## Sr2Ir2GeSi [P4mm]
vdW-DF2 results
remark: doubtful: it includes the strain energy of another functional's geometry
enthalpy of formation: -0.57 eV per atom

## Nb2MoO8 [Cmm2], -3.6% uniaxial strain along [010]
HSE results
calculated lowest direct bandgap: 3.230 eV
strain-induced change in total energy: 17.61 meV/atom
uniaxial stress (tension positive): -10.93 GPa

## Ba2AlNbO6 [Fm-3m, cubic], ε_biax = +2% in the (111) plane
DD-r2SCANH results
calculated lowest direct bandgap: 5.084 eV

## Co2Pt2Ni3 [C2/m, monoclinic]
PET-OMat-S (machine-learned potential) results
bulk elastic modulus: 174 GPa